Calculated properties

We ran TM on Os2S5 [C2/m] (remark: doubtful) and found that its N(E) within ~0.2 eV of E_F is 0.367 states/eV per atom.

We ran HSE06 on ordered HgPbAs0.5PSb0.5 [C2] (in the unit cell of Cd2Pb2AsP2Sb) and found that its N(E) within ~0.2 eV of E_F is 0.033 states/eV per atom.

We ran r2SCAN on LaAg2Al3 [P6/mmm] and found that its N(E) within ~0.2 eV of E_F is 0.276 states/eV per atom, its Hill-averaged shear modulus G_H is 56.25 GPa, its Hill-averaged Young's modulus is 140.0 GPa, its elastic modulus C11 is 157.7 GPa, its elastic modulus C12 is 52.99 GPa and its elastic modulus C13 is 54.93 GPa.

When BaCd5 [P6/mmm] (in the unit cell of BaAg5) is calculated with LDA (remark: doubtful), the N(E) within ~0.2 eV of E_F is 0.347 states/eV per atom.

When RhPtNiAl3 [P3m1] (-1.5% biaxial strain in the (0001) plane) is calculated with HSE06, the N(E) within ~0.2 eV of E_F is 0.387 states/eV per atom.

We ran r2SCAN on ZrAl2 [P6/mmm] (-1.5% uniaxial deformation along [1-100]) and found that its N(E) within ~0.2 eV of E_F is 0.349 states/eV per atom, its average v_F is 6.899 10⁵ m/s, its strain energy E_s is 2.275 meV per atom and its σ (uniaxial, tension positive) is -2.916 GPa.

We ran r2SCAN on TaW3 [P2/m] and found that its N(E) within ~0.2 eV of E_F is 0.322 states/eV per atom, its average v_F is 7.771 10⁵ m/s, its direction-averaged Drude plasma frequency is 6.430 eV and its ρ_0λ averaged over transport directions is 11.14 10⁻¹⁶ Ω m².

When TiZrCN [R3m] is calculated with HSE06, the N(E) within ~0.2 eV of E_F is 0.232 states/eV per atom and the average v_F is 8.264 10⁵ m/s.